{"formula": "rhombohedral TaHfC₂", "sg": "R3̄m", "case": "(101̄0) biaxial strain, ε = -2%", "xc": "PBEsol", "DOS near EF (about ±0.2 eV) [states/eV per atom]": 0.267, "⟨vF⟩ [10⁵ m/s]": 7.473, "ΔE vs. the undeformed cell [meV per atom]": 19.46, "average of the two in-plane principal stresses (tension taken as positive) [GPa]": -13.89}
{"formula": "rhombohedral ordered Si₀.₂Ge₀.₈", "sg": "R3̄m", "case": "(112̄0) biaxial strain, ε = -1%", "xc": "r²SCAN", "volume per atom [A^3/atom]": 21.9}
{"formula": "rhombohedral Ag₃AsSe₃", "sg": "R3c", "case": "+1.5% equibiaxial strain in (0001), other strain components zero", "xc": "HSE06@PBE", "calculated band gap [eV]": 1.57}
{"formula": "HfVAg", "sg": "P4/nmm", "xc": "HSE06", "lowest zone-centre optic mode frequency (negative when imaginary) [cm-1]": 34.48}
{"formula": "orthorhombic Cr₃WNb₄N₄", "sg": "Amm2", "case": "ε_[100] = +1%, uniaxial", "xc": "r²SCAN", "DOS near EF (about ±0.4 eV) [states/eV per atom]": 0.354, "ΔE vs. the undeformed cell [meV per atom]": 1.673, "uniaxial stress (tension positive) [GPa]": 4.576}
{"formula": "monoclinic CAsF₅N₂OSe₂", "sg": "P2₁/c", "xc": "r²SCAN+rVV10", "conduction-band effective mass [m0]": 3.77}
{"formula": "cubic Se", "sg": "Pm3̄m", "xc": "HSE03", "DOS near EF (about ±0.2 eV) [states/eV per atom]": 0.463, "⟨vF⟩ [10⁵ m/s]": 16.99}
{"formula": "trigonal In₄Cu₄AgPt₃", "sg": "P3m1", "xc": "PET-OMat-S (machine-learned potential)", "volume per atom [A^3/atom]": 16.5}